GdSb2O4I (P4/mmm) by r²SCAN → effective mass of electrons in the (001) plane 0.18 m_e, electron effective mass m_e* along the c direction 0.43 m_e